Simulation summary

* Hf₂Ni₂GaBi in #122: r²SCAN shifted to the HSE06 gap n_∞ 4.53, high-frequency dielectric constant 20.5, refractive index n (λ = 589 nm) 4.66, birefringence Δn at long wavelengths 0.019, optical anisotropy Δn (589 nm) 0.406, photon energy hν at the 1 per micron onset of direct absorption 0.98 eV
* Rb2TlYF6 in P21/c: r2SCAN mean Bader charge on rubidium atoms 0.91 e, mean Bader charge on thallium atoms 0.88 e, mean Bader charge on yttrium atoms 2.36 e, mean Bader charge on fluorine atoms -0.84 e